{"compound": "BiInPd3Se2", "space_group": "No. 166", "method": "GGA-PBE", "density [g/cm³]": 8.79, "energy above competing phases [meV/atom]": 46, "cohesive energy [eV/atom]": 3.41, "states at Fermi level [per eV per atom]": 0.46}
{"compound": "CaI2", "space_group": "No. 164", "method": "r2SCAN+rVV10, averaged at 300 K", "mean hole mass [mₑ]": 0.90}
{"compound": "CdCaSrO3", "space_group": "No. 12", "method": "HSE", "magnetic moment [μB/atom]": 0.00}
{"compound": "Sr2ScTaO6", "space_group": "P21/c", "method": "r²SCAN", "density [g/cm³]": 6.30, "energy above competing phases [meV/atom]": -76, "cohesive energy [eV/atom]": 6.76}
{"compound": "Sn2ScLi", "space_group": "No. 123", "method": "r²SCAN", "formation energy [eV/atom]": -0.51}
{"compound": "Nb3Zr2Se", "space_group": "No. 129", "system": "pair: Nb Zr", "method": "a learned potential", "cost of the cheapest exchange of two atoms by a learned potential, in cells that it relaxed and DFT didn't [eV]": 0.15, "height of the lowest other order in the smallest cells, or in any if it lies clearly below the crystal, by a learned potential, in cells that it relaxed and DFT didn't [meV per atom]": 9}
{"compound": "DyTlP2Se6", "space_group": "No. 4", "method": "r2SCAN+rVV10", "lowest optical vibration [cm⁻¹]": 34, "highest vibration at Γ, with the longitudinal shift [cm⁻¹]": 508, "frequency of Tl in step with its own copies [cm⁻¹]": 47}
{"compound": "Rb4Ta3SbO12", "space_group": "Pm", "method": "r²SCAN", "electronic permittivity": 4.69, "lowest optical vibration at Γ [cm⁻¹]": 75, "highest vibration at Γ, with the longitudinal shift [cm⁻¹]": 875, "mean frequency of the polar vibrations [cm⁻¹]": 111}
{"compound": "SnIn7Ca", "space_group": "No. 42", "system": "wavelength: 633, thickness: 10", "method": "GGA-PBEsol", "chroma C*": 1, "share of sunlight that a flat surface absorbs [%]": 15, "transmittance of daylight through a film 10 nm thick [%]": 16, "width of the hyperbolic range of photon energy [eV]": 0.00, "contrast of the reflectance between polarisations at 633 nm [points]": 2, "mean absorption of a small sphere in water from 400 to 700 nm [μm² per μm³]": 6.6}
{"compound": "YRhP", "space_group": "P-6m2", "method": "GGA-PBEsol", "magnetic moment [μB/atom]": 0.00}
{"compound": "Pt2ThYGe4", "space_group": "No. 71", "method": "r2SCAN, from the Fermi surface", "mean plasma frequency [eV]": 2.94}
{"compound": "ZnCdAgHo", "space_group": "No. 216", "method": "PBEsol, Reuss's bound at 300 K", "Reuss bulk modulus at 300 K by PBEsol [GPa]": 79.3}